AlZr6Te2 (P31m) / r2SCAN / lattice constant a: 7.600 Å / unit cell dimension c: 3.981 Å
Sc4Pd2Al (R-3m), (0001) surface, 22.0 Å film / HSE06 / density of states N(E) averaged over approximately E_F ± 0.2 eV: 0.482 states/eV per atom
ordered Cd0.2Zn0.8Te (Cm) / PBEsol (remark: without LO-TO splitting) / highest Γ-point phonon frequency: 186 cm⁻¹
ordered In0.25Al0.75P (P-4m2) / r2SCAN / lattice constant a: 3.944 Å / unit cell dimension c: 11.18 Å
Ta3TeI7 (P63mc), two-dimensional (2D) nanosheet, 1 layer / r²SCAN+D3(BJ) (remark: doubtful) / E_vac − E_CBM: 4.5 eV
TiLu2O5 (C2/c), neutral Lu monovacancy (V_{Lu}), 32-atom cell, from the pure elements / HSE06 (remark: doubtful: it includes the strain energy of another functional's geometry) / E_form: 13.4 eV
VTi3C2Sb2 (P3m1), (11-20) surface, 4.8 Å film / PBEsol / surface formation energy: 2.0 J/m²
AuZr8 (I4/mmm), (001) surface, 8.4 Å film / r2SCAN / average nearest-neighbour interatomic distance: 2.993 Å / extent of the slab's atomic coordinates along the surface normal: 6.490 Å / minimum nearest-neighbour distance: 2.935 Å
CdHg4SeTe4 (Imm2), (100) surface, 9.1 Å film / HISS / computed minimum direct band gap: 1.478 eV
Hf4NbCN4 (R3m), neutral Hf vacancy (site 4 of 4), 30-atom cell / HISS / density of states N(E) averaged over approximately E_F ± 0.4 eV: 0.217 states/eV per atom
TaW4Mo4 (I4/mmm), (100) surface, 18.9 Å film / r²SCAN+SOC / WF: 4.1 eV
Sn3GeSi12 (Cm), neutral Sn-on-Si antisite (site 11 of 12), 32-atom cell, from the pure elements / LDA (remark: doubtful: it includes the strain energy of another functional's geometry) / E_form: 0.0 eV
Bi2PdY (P4/nmm), (100) surface, 9.2 Å film / r2SCAN / computed band gap: 0.0 eV
BiPbAsO5 (P-1) / r2SCAN / formation energy from the elements: -1.4 eV per atom
AgS2 (Pa-3), neutral Ag monovacancy (V_{Ag}), 24-atom cell, S-rich / r²SCAN+D4 / E_form: 0.5 eV
SmCuSi (P63/mmc), (11-20) surface, 4.1 Å film / LDA+U / computed band gap: 0.0 eV